Computed values

r2SCAN+rVV10 predicts that (cyclopentadienyl)trimethoxohafnium adsorbed on a full inhibitor layer of aniline (bound by aniline → C6H6N* + ½ H2; 1.9 per nm²), less one molecule per cell, on bare Ru(0001) (1.57 nm² cell) has a shortest hafnium–ruthenium distance, from the molecule to the surface of 3.12 angstrom, a shortest oxygen–ruthenium distance, from the molecule to the surface of 2.15 angstrom, an elevation of the precursor's Hf above the highest non-hydrogen atom of the undisturbed layer of 0.6 angstrom and a total Bader charge of the adsorbed molecule of -0.12 e.